Formula	Symmetry	Case	Functional	Remark	Defect formation enthalpy ΔHf [eV]
W3S4Se2	Cm	W_Se (q = 0) (site 2 of 2), 27-atom cell, from the pure elements	DFT-LDA	doubtful: it includes the strain energy of another functional's geometry	6.18